crystal & space group & functional & (ρλ)_max (worst transport axis) [×10⁻¹⁶ Ω m²] \\
\hline
Nb4InC3 & P63/mmc & DFT-r2SCAN & 53.1 \\
SrPd2In3 & #12 & DFT-r2SCAN & 37.0 \\
Ca2Zn4Al3 & #64 & DFT-r2SCAN & 28.4 \\
MgZrIn & #38 & DFT-r2SCAN & 35.3 \\
Cu3Al & #123 & DFT-r2SCAN & 7.82 \\
LaRuSi2 & #11 & DFT-r2SCAN & 30.8 \\
NbRu2P12 & #15 & DFT-r2SCAN & 80.5 \\
Mg2Co3Sb & #166 & DFT-r2SCAN & 33.8 \\
VMo2Cr & #123 & DFT-r2SCAN & 8.52 \\
YAuZn4 & #187 & DFT-r2SCAN & 16.5 \\
Ca3ZrZn4 & #123 & DFT-r2SCAN & 35.0 \\
CrCoAlB2 & Amm2 & DFT-r2SCAN & 123 \\